Simulation summary

PmUSn3 (space group #2) / DFT (r2SCAN) / theoretical density: 8.99 g/cm^3 / formation energy ΔE_cp relative to the most competing phases: 34 meV per atom / DOS at the Fermi level: 0.45 per eV per atom
Ti2WO6 (space group P-1) / r²SCAN+U / highest magnetic moment on any atom: 0.82 μ_B / saturation magnetic polarisation J_s: 0.00 T / energy of the lowest non-ferromagnetic order relative to the ferromagnetic state: -12 meV per magnetic atom
BiRhRuO6 (space group #99) / r²SCAN+rVV10 / formation energy: -0.95 eV per atom
Ir3Cu5 (space group #166) / DFT (r2SCAN) / formation energy: 0.10 eV per atom